Simulation summary

Crystal, Space group, System, Theory, Remark, Result
TiAu₄, "I4/m, No. 87", -, r2SCAN, -, theoretical energy band gap 0.00 eV
AuPAs, P3m1, -, PBEsol, -, cell volume per atom 17.4 Å^3/atom
ordered PtSe₀.₂₅S₀.₇₅, "I4̄2m, No. 121", -, optB88-vdW, -, highest zone-center phonon frequency of the computed cell 426.7 cm-1; formation energy referenced to the P42/mmc phases of PtS and PtSe 18.54 meV per atom
HfZrCSe, "R3m, No. 160", -, PBEsol, -, cell volume per atom 15.7 Å^3/atom
TaPt2SSe5, P3m1, +1.6% biaxial strain in the (0001) plane, LDA, -, density of states within about 0.2 eV of the Fermi energy 0.306 states/eV per atom
HfMoZrCN₂, "Cmcm, No. 63", P = 16 GPa, r2SCAN, -, first-shell N bond distance (max.) 2.291 Å; relative volume variation -5.114 %
LiIn2SbTe2, I-4m2, -, r2SCAN, -, lowest optical phonon frequency at Γ (imaginary shown as negative) 39.66 cm-1
ordered Cd₀.₂₅Zn₀.₇₅S₀.₂₅Se₀.₇₅, "Cm, No. 8", -, Stillinger-Weber (force field), -, bulk modulus 69 GPa
ordered Al₀.₅In₀.₅P₀.₂₅As₀.₂₅Sb₀.₅, "Cm, No. 8", -, PBEsol, without LO-TO splitting, highest optical phonon frequency at Γ 348 cm-1
Mn₂B, "I4/mcm, No. 140", -, PBEsol, -, density of states within about 0.4 eV of the Fermi energy 0.957 states/eV per atom
HfPt₂Au, "P4/mmm, No. 123", lattice parameters set to HfPt₂Ni values, PBEsol, -, ρ_0λ within the basal plane 14.12 10⁻¹⁶ Ω m²; c-axis resistivity scaling figure of merit (ρ_0λ) 8.109 10⁻¹⁶ Ω m²
MgMn₂Zn₄O₇, "R3m, No. 160", lattice parameters set to MgCd₂Zn₄O₇ values, SOGGA, -, total magnetic moment per atom 0.71 μ_B/atom